Within DFT (r2SCAN), Y2Bi3Te (P4mm) is found to have a net moment of 0.00 μB per atom.
Within DFT (PBEsol), Ti<sub>2</sub>O<sub>2</sub>N (C2/m) is found to have a bulk modulus of 210 GPa.
a (11-20)-oriented ordered Sn<sub>0.5</sub>Si<sub>0.5</sub>F<sub>3</sub> surface (R-3m) was studied in r2SCAN+rVV10, where its ionization potential equals 8.92 eV.
Within r2SCAN+rVV10, Cs<sub>3</sub>K<sub>2</sub>SnP<sub>3</sub> (P2<sub>1</sub>/c) (temperature: 300) is found to have a lattice thermal conductivity in its best direction at 300 K by the Boltzmann equation in r2SCAN of 0.49 W/(m K), a mean lattice thermal conductivity with one isotope of each element at 300 K by the Boltzmann equation in r2SCAN of 0.45 W/(m K), a share of the heat-carrying phonons' scattering that is by four-phonon collisions at 300 K by the Boltzmann equation in r2SCAN of 12.1 %, a free path beyond which half of the heat is carried at 300 K by the Boltzmann equation in r2SCAN of 21.1 nm, a lattice thermal conductivity along a at 300 K by the Boltzmann equation in r2SCAN of 0.49 W/(m K) and a lattice thermal conductivity along b at 300 K by the Boltzmann equation in r2SCAN of 0.42 W/(m K).